## individual Pd atom on the (110) surface of Cu
r2SCAN+rVV10 results
shortest distance to an Cu atom at the transition state of the lowest-barrier hop: 2.39 Å
saddle-point height over the outermost atom of the clean surface, lowest-energy hopping path: 1.24 Å
QTAIM (Bader) charge at the saddle point of the lowest-barrier hop: -0.28 e
abs(ms) of the adatom from Hirshfeld partitioning, saddle point of the lowest-barrier hop: 0.00 Bohr magnetons